Relaxed structures from a DFT study of the reaction O-H* + O-SiHMe2* → (O)2SiMe2* + H2 (later ligand exchange; following O-H* + SiH2Me2 → O-SiHMe2* + H2; the grafted Si is bonded to one O of the surface) on amorphous SiO2 with 4.1 OH per nm²

They can include metastable forms and reference structures, such as a clean host or a free molecule. Learned potentials proposed many of the starting structures, and made any amorphous part.

A slab (C2H18O60Si30), relaxed in r2SCAN+rVV10 with the first 34 atoms held:
110
Lattice="12.0481 0 0 -0.1842 12.0409 0 0 0 25" pbc="T T F"
H 6.495 8.504 6
H 1.397 2.37 6.221
H 5.891 4.253 6.189
H 11.44 11.547 6.235
O 0.269 11.591 6.618
O 0.771 2.226 6.933
O 8.161 3.645 7.092
H 10.633 4.226 7.212
Si 6.606 3.958 7.436
Si 6.571 8.685 7.449
Si 0.771 0.764 7.654
O 7.192 10.182 7.744
H 2.94 4.14 7.884
Si 9.444 3.98 8.027
O 5.941 2.668 8.148
O 7.549 7.546 8.092
O 5.076 8.57 8.086
O 2.237 0.405 8.21
O 6.488 5.182 8.481
O 9.145 0.083 8.704
O 11.695 0.874 8.784
O 9.067 5.368 8.81
O 3.884 10.753 8.875
O 9.703 2.679 8.951
Si 7.654 6.183 8.968
Si 7.948 10.878 9.001
Si 3.326 0.06 9.347
Si 10.2 1.178 9.301
Si 4.285 9.267 9.312
O 8.806 9.659 9.647
O 2.968 8.441 9.835
O 6.863 11.426 10.101
O 5.329 9.28 10.562
O 2.308 11.819 10.685
Si 3.011 4.291 9.332
O 2.995 5.886 9.473
O 4.472 1.165 9.661
Si 5.367 2.515 9.671
O 4.384 3.747 9.988
O 1.805 3.577 10.154
O 7.316 6.417 10.535
Si 2.845 7.023 10.578
O 6.533 2.625 10.811
O 10.354 1.09 10.902
Si 9.203 9.467 11.21
O 1.404 6.803 11.294
O 10.699 9.971 11.475
O 11.732 3.267 11.571
O 4.133 7.03 11.578
Si 1.301 3.306 11.672
O 8.999 7.955 11.709
Si 7.114 11.488 11.704
O 9.052 3.173 11.788
Si 10.457 2.346 11.928
Si 4.959 8.403 11.911
O 7.969 0.86 12.037
Si 7.614 2.433 12.011
Si 7.651 7.083 11.962
Si 2.014 0.279 12.143
O 8.191 10.362 12.099
O 1.952 1.913 12.226
O 0.339 11.775 12.365
O 6.407 8.003 12.487
O 1.698 4.576 12.634
O 5.874 11.323 12.73
Si 1.178 6.122 12.755
O 3.968 9.261 12.849
Si 11.444 10.549 12.786
O 7.93 6.053 13.17
O 0.261 9.299 13.333
O 2.77 11.625 13.27
O 10.73 1.794 13.416
O 11.715 6.138 13.363
O 7.138 2.756 13.524
O 1.971 7.158 13.738
O 10.364 11.18 13.84
Si 3.376 10.28 13.96
Si 1.185 8.454 14.37
Si 5.961 11.281 14.382
Si 10.31 0.634 14.466
H 8.024 10.406 14.5
Si 8.236 6.491 14.719
O 9.704 7.208 14.726
O 8.765 0.933 14.818
Si 11.195 6.625 14.846
Si 7.405 1.849 14.873
O 2.292 9.499 14.887
O 7.141 10.263 14.861
O 4.58 10.682 14.939
O 6.243 0.732 14.959
H 0.698 2.851 15.02
H 7.035 8.374 15.132
H 1.953 4.053 15.347
O 7.113 7.433 15.357
O 0.147 7.783 15.424
O 8.349 5.146 15.636
O 11.253 0.662 15.777
C 1.208 3.404 15.812
H 9.258 4.994 15.939
O 11.152 5.364 15.857
H 7.561 3.716 16.044
O 7.376 2.765 16.18
H 11.105 1.335 16.444
H 1.747 2.679 16.428
Si 0.02 4.383 16.841
H 10.058 2.913 17.097
C 10.821 3.343 17.756
H 0.751 5.251 17.797
H 11.296 2.535 18.318
H 10.278 3.952 18.483

A slab (C2H18O60Si30), relaxed in r2SCAN+rVV10 with the first 34 atoms held:
110
Lattice="12.0481 0 0 -0.1842 12.0409 0 0 0 25" pbc="T T F"
H 6.495 8.504 6
H 1.397 2.37 6.221
H 5.891 4.253 6.189
H 11.44 11.547 6.235
O 0.269 11.591 6.618
O 0.771 2.226 6.933
O 8.161 3.645 7.092
H 10.633 4.226 7.212
Si 6.606 3.958 7.436
Si 6.571 8.685 7.449
Si 0.771 0.764 7.654
O 7.192 10.182 7.744
H 2.94 4.14 7.884
Si 9.444 3.98 8.027
O 5.941 2.668 8.148
O 7.549 7.546 8.092
O 5.076 8.57 8.086
O 2.237 0.405 8.21
O 6.488 5.182 8.481
O 9.145 0.083 8.704
O 11.695 0.874 8.784
O 9.067 5.368 8.81
O 3.884 10.753 8.875
O 9.703 2.679 8.951
Si 7.654 6.183 8.968
Si 7.948 10.878 9.001
Si 3.326 0.06 9.347
Si 10.2 1.178 9.301
Si 4.285 9.267 9.312
O 8.806 9.659 9.647
O 2.968 8.441 9.835
O 6.863 11.426 10.101
O 5.329 9.28 10.562
O 2.308 11.819 10.685
Si 3.012 4.293 9.331
O 2.999 5.888 9.469
O 4.471 1.165 9.661
Si 5.367 2.516 9.671
O 4.385 3.749 9.987
O 1.807 3.581 10.154
O 7.317 6.419 10.535
Si 2.848 7.022 10.577
O 6.53 2.626 10.813
O 10.355 1.095 10.902
Si 9.199 9.467 11.212
O 1.407 6.8 11.292
O 10.692 9.979 11.481
O 11.731 3.276 11.56
O 4.135 7.03 11.577
Si 1.299 3.309 11.67
O 8.998 7.956 11.712
Si 7.112 11.49 11.704
O 9.048 3.178 11.786
Si 10.456 2.358 11.92
Si 4.961 8.402 11.911
O 7.973 0.861 12.026
Si 7.613 2.433 12.012
Si 7.652 7.081 11.964
Si 2.012 0.282 12.142
O 8.187 10.362 12.103
O 1.948 1.914 12.224
O 0.335 11.78 12.365
O 6.408 8 12.491
O 1.696 4.576 12.637
O 5.873 11.327 12.731
Si 1.178 6.121 12.753
O 3.968 9.26 12.848
Si 11.443 10.553 12.788
O 7.933 6.045 13.166
O 0.265 9.302 13.327
O 2.765 11.625 13.27
O 10.735 1.809 13.408
O 11.715 6.149 13.355
O 7.14 2.744 13.528
O 1.973 7.157 13.737
O 10.374 11.18 13.861
Si 3.374 10.28 13.957
Si 1.185 8.453 14.363
H 8.002 10.368 14.447
Si 5.959 11.276 14.383
Si 10.313 0.656 14.452
Si 8.248 6.46 14.719
O 9.705 7.201 14.725
O 8.758 0.901 14.791
Si 11.199 6.621 14.845
Si 7.409 1.834 14.876
O 2.287 9.503 14.885
O 7.135 10.249 14.853
O 4.576 10.68 14.939
O 6.241 0.722 14.969
H 7.022 8.321 15.142
H 0.878 2.885 15.26
H 2.042 4.213 15.427
O 7.117 7.385 15.374
O 0.142 7.793 15.418
O 8.387 5.107 15.617
O 11.267 0.872 15.744
H 9.301 4.951 15.908
O 11.176 5.361 15.851
C 1.36 3.557 15.972
H 7.6 3.686 16.061
O 7.383 2.741 16.186
H 11.286 0.196 16.423
H 1.966 2.945 16.645
Si 0.102 4.524 16.927
H 10.407 2.817 17.285
H 0.768 5.54 17.781
C 10.983 3.488 17.926
H 10.285 4.113 18.488
H 11.526 2.871 18.645

A slab (C2H18O60Si30), relaxed in r2SCAN+rVV10 with the first 34 atoms held:
110
Lattice="12.0481 0 0 -0.1842 12.0409 0 0 0 25" pbc="T T F"
H 6.495 8.504 6
H 1.397 2.37 6.221
H 5.891 4.253 6.189
H 11.44 11.547 6.236
O 0.269 11.59 6.618
O 0.771 2.226 6.933
O 8.161 3.645 7.092
H 10.634 4.226 7.212
Si 6.606 3.958 7.436
Si 6.571 8.685 7.449
Si 0.771 0.764 7.654
O 7.192 10.182 7.744
H 2.94 4.14 7.884
Si 9.444 3.98 8.027
O 5.941 2.668 8.148
O 7.549 7.546 8.092
O 5.076 8.57 8.086
O 2.237 0.405 8.21
O 6.488 5.182 8.481
O 9.145 0.083 8.704
O 11.695 0.874 8.784
O 9.067 5.368 8.81
O 3.884 10.753 8.875
O 9.703 2.679 8.951
Si 7.654 6.183 8.968
Si 7.948 10.878 9
Si 3.326 0.06 9.346
Si 10.2 1.178 9.301
Si 4.285 9.267 9.312
O 8.806 9.659 9.647
O 2.968 8.441 9.835
O 6.863 11.426 10.101
O 5.329 9.28 10.562
O 2.308 11.819 10.685
Si 3.012 4.293 9.331
O 3 5.888 9.467
O 4.471 1.165 9.661
Si 5.367 2.516 9.671
O 4.384 3.748 9.987
O 1.806 3.583 10.153
O 7.318 6.419 10.535
Si 2.849 7.022 10.576
O 6.529 2.627 10.813
O 10.355 1.095 10.902
Si 9.199 9.468 11.212
O 1.408 6.799 11.29
O 10.691 9.981 11.482
O 11.731 3.276 11.56
O 4.136 7.029 11.577
Si 1.299 3.309 11.67
O 8.999 7.957 11.713
Si 7.111 11.49 11.704
O 9.047 3.178 11.784
Si 10.455 2.358 11.92
Si 4.961 8.402 11.911
O 7.971 0.861 12.026
Si 7.612 2.433 12.012
Si 7.653 7.081 11.964
Si 2.012 0.282 12.141
O 8.187 10.362 12.102
O 1.949 1.915 12.223
O 0.334 11.781 12.365
O 6.408 7.999 12.491
O 1.696 4.575 12.637
O 5.872 11.327 12.731
Si 1.178 6.121 12.751
O 3.968 9.259 12.848
Si 11.443 10.555 12.789
O 7.935 6.044 13.165
O 0.264 9.304 13.327
O 2.764 11.624 13.269
O 10.732 1.811 13.408
O 11.714 6.15 13.351
O 7.14 2.746 13.528
O 1.972 7.158 13.735
O 10.375 11.182 13.864
Si 3.374 10.279 13.956
Si 1.185 8.453 14.362
Si 5.958 11.276 14.383
Si 10.311 0.658 14.453
H 8.005 10.379 14.464
Si 8.25 6.456 14.72
O 9.706 7.196 14.727
O 8.755 0.901 14.791
Si 11.201 6.618 14.843
Si 7.406 1.835 14.875
O 2.287 9.502 14.885
O 7.133 10.25 14.856
O 4.575 10.679 14.939
O 6.238 0.724 14.966
H 7.02 8.313 15.142
H 0.916 2.864 15.32
H 2.046 4.23 15.4
O 7.118 7.378 15.376
O 0.142 7.791 15.417
O 8.392 5.101 15.615
O 11.262 0.878 15.747
O 11.184 5.355 15.846
H 9.305 4.946 15.906
C 1.395 3.581 15.991
H 7.601 3.685 16.061
O 7.377 2.741 16.186
H 11.304 0.188 16.411
H 2.034 3.019 16.676
Si 0.13 4.553 16.932
H 10.5 2.798 17.346
H 0.788 5.599 17.757
C 11.041 3.518 17.964
H 10.313 4.138 18.491
H 11.601 2.956 18.714

A slab (C2H18O60Si30), relaxed in r2SCAN+rVV10 with the first 34 atoms held:
110
Lattice="12.0481 0 0 -0.1842 12.0409 0 0 0 25" pbc="T T F"
H 6.495 8.504 6
H 1.397 2.37 6.221
H 5.891 4.253 6.189
H 11.44 11.547 6.235
O 0.269 11.591 6.618
O 0.771 2.226 6.933
O 8.161 3.645 7.092
H 10.633 4.226 7.212
Si 6.606 3.958 7.436
Si 6.571 8.685 7.449
Si 0.771 0.764 7.654
O 7.192 10.182 7.744
H 2.94 4.14 7.884
Si 9.444 3.98 8.027
O 5.941 2.668 8.148
O 7.549 7.546 8.092
O 5.076 8.57 8.086
O 2.237 0.405 8.21
O 6.488 5.182 8.481
O 9.145 0.083 8.704
O 11.695 0.874 8.784
O 9.067 5.368 8.81
O 3.884 10.753 8.875
O 9.703 2.679 8.951
Si 7.654 6.183 8.968
Si 7.948 10.878 9.001
Si 3.326 0.06 9.347
Si 10.2 1.178 9.301
Si 4.285 9.267 9.312
O 8.806 9.659 9.647
O 2.968 8.441 9.835
O 6.863 11.426 10.101
O 5.329 9.28 10.562
O 2.308 11.819 10.685
Si 3.011 4.289 9.33
O 2.994 5.884 9.467
O 4.471 1.165 9.66
Si 5.366 2.516 9.669
O 4.383 3.748 9.988
O 1.804 3.569 10.144
O 7.317 6.417 10.535
Si 2.846 7.021 10.573
O 6.531 2.626 10.808
O 10.349 1.091 10.903
Si 9.198 9.47 11.215
O 1.401 6.803 11.282
O 10.688 9.982 11.5
O 11.73 3.269 11.56
O 4.132 7.026 11.574
Si 1.298 3.302 11.662
O 8.997 7.957 11.712
Si 7.108 11.488 11.705
O 9.045 3.176 11.782
Si 10.452 2.353 11.923
Si 4.958 8.4 11.909
O 7.959 0.862 12.04
Si 7.608 2.436 12.01
Si 7.651 7.082 11.963
Si 2.011 0.275 12.144
O 8.184 10.363 12.102
O 1.946 1.909 12.224
O 0.337 11.77 12.373
O 6.404 7.997 12.489
O 1.701 4.575 12.618
Si 1.176 6.118 12.739
O 5.865 11.315 12.726
O 3.962 9.252 12.847
Si 11.431 10.559 12.813
O 7.934 6.051 13.169
O 11.714 6.129 13.347
O 2.765 11.617 13.272
O 10.725 1.813 13.413
O 0.231 9.299 13.367
O 7.126 2.765 13.52
O 1.966 7.157 13.723
O 10.368 11.208 13.875
Si 3.37 10.27 13.958
Si 1.176 8.442 14.373
Si 5.954 11.276 14.378
Si 10.302 0.671 14.481
H 8.028 10.437 14.544
Si 8.242 6.472 14.721
O 9.715 7.179 14.74
O 8.75 0.953 14.815
Si 11.203 6.588 14.841
O 6.228 0.73 14.944
Si 7.382 1.857 14.87
H 0.925 2.938 14.902
O 2.288 9.486 14.886
O 7.135 10.266 14.866
O 4.576 10.67 14.937
H 7.042 8.358 15.131
H 2.098 4.179 15.371
O 7.124 7.42 15.364
O 0.159 7.739 15.432
O 8.345 5.122 15.63
O 11.233 0.745 15.798
C 1.359 3.47 15.751
O 11.17 5.304 15.823
H 9.251 4.947 15.925
H 7.531 3.709 16.058
O 7.31 2.764 16.18
H 11.11 1.483 16.403
H 1.893 2.735 16.36
Si 0.059 4.303 16.767
H 11.126 3.284 17.256
H 1.398 6.066 17.823
C 0.744 5.271 18.187
H 1.331 4.63 18.848
H -0.05 5.731 18.777

A slab (C2H16O60Si30), relaxed in r2SCAN+rVV10 with the first 34 atoms held:
108
Lattice="12.0481 0 0 -0.1842 12.0409 0 0 0 25" pbc="T T F"
H 6.495 8.504 6
H 1.397 2.37 6.221
H 5.891 4.253 6.189
H 11.44 11.547 6.235
O 0.269 11.591 6.618
O 0.771 2.226 6.933
O 8.161 3.645 7.092
H 10.633 4.226 7.212
Si 6.606 3.958 7.436
Si 6.571 8.685 7.449
Si 0.771 0.764 7.654
O 7.192 10.182 7.744
H 2.94 4.14 7.884
Si 9.444 3.98 8.027
O 5.941 2.668 8.148
O 7.549 7.546 8.092
O 5.076 8.57 8.086
O 2.237 0.405 8.21
O 6.488 5.182 8.481
O 9.145 0.083 8.704
O 11.695 0.874 8.784
O 9.067 5.368 8.81
O 3.884 10.753 8.875
O 9.703 2.679 8.951
Si 7.654 6.183 8.968
Si 7.948 10.878 9.001
Si 3.326 0.06 9.347
Si 10.2 1.178 9.301
Si 4.285 9.267 9.312
O 8.806 9.659 9.647
O 2.968 8.441 9.835
O 6.863 11.426 10.101
O 5.329 9.28 10.562
O 2.308 11.819 10.685
Si 3.017 4.299 9.332
O 3.008 5.895 9.47
O 4.469 1.165 9.661
Si 5.365 2.515 9.666
O 4.388 3.75 9.987
O 1.811 3.599 10.161
O 7.324 6.407 10.541
Si 2.845 7.024 10.582
O 6.542 2.615 10.79
O 10.356 1.094 10.901
Si 9.194 9.467 11.214
O 1.406 6.792 11.3
O 10.68 9.997 11.49
O 11.737 3.28 11.553
O 4.13 7.035 11.585
Si 1.305 3.323 11.677
O 8.997 7.954 11.712
Si 7.112 11.495 11.702
O 9.055 3.181 11.766
Si 10.463 2.362 11.914
Si 4.963 8.404 11.913
O 7.975 0.863 12.041
Si 7.62 2.437 11.989
Si 7.655 7.072 11.971
Si 2.014 0.295 12.137
O 8.177 10.358 12.105
O 1.96 1.926 12.22
O 0.332 11.807 12.368
O 6.408 7.994 12.49
O 1.696 4.582 12.656
O 5.867 11.335 12.722
Si 1.183 6.13 12.774
Si 11.428 10.587 12.792
O 3.979 9.271 12.853
O 7.933 6.048 13.192
O 0.261 9.345 13.331
O 2.768 11.641 13.268
O 10.735 1.82 13.401
O 11.727 6.15 13.395
O 7.123 2.783 13.487
O 1.973 7.195 13.731
O 10.364 11.228 13.863
Si 3.384 10.297 13.954
Si 1.185 8.487 14.36
H 8.011 10.384 14.42
Si 5.965 11.3 14.373
Si 10.297 0.698 14.478
Si 8.267 6.518 14.726
O 9.702 7.309 14.662
O 8.765 1.033 14.844
O 7.152 10.288 14.848
O 6.245 0.752 14.94
Si 7.374 1.9 14.851
Si 11.183 6.682 14.852
O 2.291 9.534 14.885
O 4.585 10.703 14.937
H 7.04 8.378 15.152
O 7.133 7.441 15.384
O 0.142 7.841 15.418
O 8.493 5.224 15.697
O 11.149 0.844 15.844
H 11.985 0.386 15.935
O 11.093 5.479 15.922
H 7.5 3.78 15.983
O 7.217 2.859 16.119
Si 9.742 5.158 16.824
H 10.088 2.71 16.867
C 9.885 3.499 17.589
H 9.397 7.485 17.592
H 8.981 3.234 18.137
C 9.478 6.504 18.064
H 10.72 3.519 18.295
H 8.557 6.334 18.626
H 10.306 6.539 18.775

A slab (C2H16O60Si30), relaxed in r2SCAN+rVV10 with the first 34 atoms held:
108
Lattice="12.0481 0 0 -0.1842 12.0409 0 0 0 25" pbc="T T F"
H 6.495 8.504 6
H 1.397 2.37 6.221
H 5.891 4.253 6.189
H 11.44 11.547 6.235
O 0.269 11.591 6.618
O 0.771 2.226 6.933
O 8.161 3.645 7.092
H 10.633 4.226 7.212
Si 6.606 3.958 7.436
Si 6.571 8.685 7.449
Si 0.771 0.764 7.654
O 7.192 10.182 7.744
H 2.94 4.14 7.884
Si 9.444 3.98 8.027
O 5.941 2.668 8.148
O 7.549 7.546 8.092
O 5.076 8.57 8.086
O 2.237 0.405 8.21
O 6.488 5.182 8.481
O 9.145 0.083 8.704
O 11.695 0.874 8.784
O 9.067 5.368 8.81
O 3.884 10.753 8.875
O 9.703 2.679 8.951
Si 7.654 6.183 8.968
Si 7.948 10.878 9.001
Si 3.326 0.06 9.347
Si 10.2 1.178 9.301
Si 4.285 9.267 9.312
O 8.806 9.659 9.647
O 2.968 8.441 9.835
O 6.863 11.426 10.101
O 5.329 9.28 10.562
O 2.308 11.819 10.685
Si 3.019 4.3 9.331
O 3.014 5.896 9.466
O 4.47 1.165 9.659
Si 5.365 2.514 9.665
O 4.39 3.75 9.987
O 1.813 3.601 10.16
O 7.323 6.405 10.542
Si 2.846 7.023 10.579
O 6.538 2.61 10.793
O 10.354 1.097 10.902
Si 9.196 9.465 11.214
O 1.406 6.789 11.291
O 11.735 3.286 11.543
O 10.683 9.989 11.493
O 4.13 7.035 11.585
Si 1.303 3.322 11.674
O 8.996 7.951 11.71
Si 7.113 11.492 11.702
O 9.05 3.185 11.754
Si 10.46 2.371 11.907
Si 4.961 8.405 11.913
O 7.976 0.86 12.048
Si 7.622 2.436 11.988
Si 7.653 7.073 11.97
Si 2.009 0.29 12.14
O 8.175 10.354 12.101
O 1.953 1.924 12.217
O 0.327 11.802 12.366
O 6.407 7.993 12.49
O 1.691 4.581 12.654
O 5.867 11.332 12.72
Si 1.179 6.131 12.765
Si 11.422 10.588 12.8
O 3.98 9.27 12.854
O 7.931 6.052 13.196
O 2.768 11.635 13.264
O 10.724 1.843 13.401
O 11.719 6.151 13.377
O 0.246 9.345 13.352
O 7.137 2.784 13.491
O 1.965 7.196 13.723
O 10.331 11.235 13.84
Si 3.382 10.296 13.957
Si 1.181 8.487 14.367
H 8.025 10.395 14.443
Si 5.968 11.292 14.369
Si 10.317 0.699 14.467
Si 8.263 6.526 14.727
O 9.702 7.306 14.67
Si 11.184 6.675 14.838
O 7.155 10.282 14.846
O 6.262 0.744 14.936
O 8.789 1.05 14.873
Si 7.383 1.897 14.851
O 2.298 9.521 14.887
O 4.588 10.702 14.936
H 7.041 8.388 15.152
O 7.134 7.451 15.388
O 0.147 7.818 15.422
O 11.312 0.708 15.74
O 8.48 5.229 15.701
O 11.09 5.45 15.889
H 7.459 3.785 15.976
O 7.212 2.857 16.121
H 11.374 1.493 16.285
H 9.777 2.669 16.715
Si 9.746 5.129 16.797
C 9.896 3.428 17.486
H 9.454 7.42 17.662
H 10.876 3.326 17.96
C 9.523 6.421 18.097
H 9.131 3.228 18.237
H 8.608 6.245 18.666
H 10.363 6.415 18.795

A slab (C2H16O60Si30), relaxed in r2SCAN+rVV10 with the first 34 atoms held:
108
Lattice="12.0481 0 0 -0.1842 12.0409 0 0 0 25" pbc="T T F"
H 6.495 8.504 6
H 1.397 2.37 6.221
H 5.891 4.253 6.189
H 11.44 11.547 6.236
O 0.269 11.59 6.618
O 0.771 2.226 6.933
O 8.161 3.645 7.092
H 10.634 4.226 7.212
Si 6.606 3.958 7.436
Si 6.571 8.685 7.449
Si 0.771 0.764 7.654
O 7.192 10.182 7.744
H 2.94 4.14 7.884
Si 9.444 3.98 8.027
O 5.941 2.668 8.148
O 7.549 7.546 8.092
O 5.076 8.57 8.086
O 2.237 0.405 8.21
O 6.488 5.182 8.481
O 9.145 0.083 8.704
O 11.695 0.874 8.784
O 9.067 5.368 8.81
O 3.884 10.753 8.875
O 9.703 2.679 8.951
Si 7.654 6.183 8.968
Si 7.948 10.878 9
Si 3.326 0.06 9.346
Si 10.2 1.178 9.301
Si 4.285 9.267 9.312
O 8.806 9.659 9.647
O 2.968 8.441 9.835
O 6.863 11.426 10.101
O 5.329 9.28 10.562
O 2.308 11.819 10.685
Si 3.019 4.3 9.331
O 3.014 5.896 9.465
O 4.47 1.165 9.659
Si 5.364 2.514 9.666
O 4.389 3.749 9.988
O 1.813 3.601 10.16
O 7.323 6.405 10.541
Si 2.847 7.023 10.579
O 6.538 2.61 10.794
O 10.355 1.097 10.902
Si 9.196 9.465 11.214
O 1.406 6.788 11.291
O 11.735 3.286 11.543
O 10.683 9.99 11.493
O 4.13 7.035 11.585
Si 1.303 3.322 11.674
O 8.997 7.951 11.71
Si 7.113 11.492 11.702
O 9.05 3.185 11.753
Si 10.46 2.371 11.907
Si 4.961 8.405 11.914
O 7.975 0.86 12.048
Si 7.621 2.435 11.988
Si 7.654 7.073 11.97
Si 2.009 0.29 12.139
O 8.176 10.353 12.1
O 1.953 1.924 12.216
O 0.327 11.802 12.366
O 6.407 7.992 12.491
O 1.692 4.581 12.654
O 5.868 11.331 12.72
Si 1.18 6.13 12.765
Si 11.421 10.588 12.8
O 3.979 9.27 12.854
O 7.932 6.05 13.194
O 2.768 11.634 13.264
O 10.724 1.844 13.401
O 11.719 6.149 13.377
O 0.246 9.346 13.353
O 7.138 2.784 13.491
O 1.965 7.196 13.723
O 10.331 11.235 13.841
Si 3.381 10.295 13.957
Si 1.181 8.486 14.367
Si 5.968 11.291 14.37
Si 10.318 0.7 14.467
H 8.028 10.402 14.458
Si 8.263 6.523 14.725
O 9.703 7.303 14.67
Si 11.185 6.673 14.838
O 7.154 10.282 14.85
O 6.262 0.744 14.935
O 8.79 1.05 14.874
Si 7.384 1.897 14.852
O 2.298 9.521 14.887
O 4.587 10.702 14.936
H 7.04 8.383 15.151
O 7.135 7.447 15.388
O 0.147 7.817 15.422
O 11.313 0.71 15.739
O 8.482 5.226 15.698
O 11.091 5.449 15.891
H 7.46 3.784 15.977
O 7.212 2.856 16.122
H 11.382 1.5 16.279
H 9.77 2.667 16.728
Si 9.746 5.13 16.796
C 9.894 3.432 17.493
H 9.471 7.426 17.653
H 10.876 3.329 17.964
C 9.519 6.427 18.091
H 9.132 3.238 18.248
H 8.59 6.264 18.642
H 10.345 6.413 18.805

A slab (C2H16O60Si30), relaxed in r2SCAN+rVV10 with the first 34 atoms held:
108
Lattice="12.0481 0 0 -0.1842 12.0409 0 0 0 25" pbc="T T F"
H 6.495 8.504 6
H 1.397 2.37 6.221
H 5.891 4.253 6.189
H 11.44 11.547 6.236
O 0.269 11.59 6.618
O 0.771 2.226 6.933
O 8.161 3.645 7.092
H 10.634 4.226 7.212
Si 6.606 3.958 7.436
Si 6.571 8.685 7.449
Si 0.771 0.764 7.654
O 7.192 10.182 7.744
H 2.94 4.14 7.884
Si 9.444 3.98 8.027
O 5.941 2.668 8.148
O 7.549 7.546 8.092
O 5.076 8.57 8.086
O 2.237 0.405 8.21
O 6.488 5.182 8.481
O 9.145 0.083 8.704
O 11.695 0.874 8.784
O 9.067 5.368 8.81
O 3.884 10.753 8.875
O 9.703 2.679 8.951
Si 7.654 6.183 8.968
Si 7.948 10.878 9
Si 3.326 0.06 9.346
Si 10.2 1.178 9.301
Si 4.285 9.267 9.312
O 8.806 9.659 9.647
O 2.968 8.441 9.835
O 6.863 11.426 10.101
O 5.329 9.28 10.562
O 2.308 11.819 10.685
Si 3.019 4.3 9.331
O 3.014 5.895 9.466
O 4.47 1.165 9.659
Si 5.365 2.514 9.666
O 4.39 3.75 9.988
O 1.813 3.601 10.16
O 7.323 6.405 10.541
Si 2.847 7.023 10.579
O 6.538 2.61 10.794
O 10.355 1.097 10.902
Si 9.197 9.465 11.214
O 1.406 6.788 11.292
O 11.736 3.286 11.543
O 10.683 9.99 11.493
O 4.13 7.035 11.585
Si 1.303 3.322 11.674
O 8.997 7.951 11.71
Si 7.113 11.492 11.702
O 9.05 3.185 11.754
Si 10.461 2.371 11.907
Si 4.961 8.405 11.914
O 7.976 0.86 12.049
Si 7.621 2.435 11.989
Si 7.654 7.073 11.97
Si 2.009 0.29 12.14
O 8.176 10.354 12.1
O 1.953 1.924 12.217
O 0.328 11.801 12.366
O 6.407 7.992 12.49
O 1.692 4.581 12.654
O 5.868 11.331 12.72
Si 1.18 6.13 12.766
Si 11.421 10.588 12.8
O 3.98 9.27 12.855
O 7.932 6.051 13.193
O 2.768 11.635 13.264
O 10.726 1.844 13.4
O 11.72 6.148 13.381
O 0.245 9.345 13.353
O 7.138 2.784 13.492
O 1.965 7.196 13.723
O 10.33 11.236 13.84
Si 3.382 10.296 13.957
Si 1.181 8.487 14.367
H 8.025 10.393 14.443
Si 5.968 11.291 14.369
Si 10.318 0.7 14.467
Si 8.263 6.524 14.725
O 9.703 7.303 14.67
Si 11.185 6.673 14.841
O 7.155 10.281 14.846
O 6.264 0.743 14.935
O 8.792 1.053 14.875
Si 7.384 1.897 14.852
O 2.298 9.522 14.886
O 4.588 10.702 14.936
H 7.039 8.384 15.151
O 7.134 7.447 15.387
O 0.147 7.818 15.423
O 11.316 0.707 15.737
O 8.481 5.226 15.698
O 11.09 5.451 15.895
H 7.458 3.784 15.978
O 7.209 2.856 16.122
H 11.391 1.496 16.276
H 9.787 2.671 16.723
Si 9.743 5.131 16.798
C 9.89 3.433 17.495
H 9.464 7.427 17.653
H 10.862 3.335 17.986
C 9.511 6.428 18.092
H 9.112 3.231 18.232
H 8.581 6.265 18.64
H 10.335 6.415 18.809
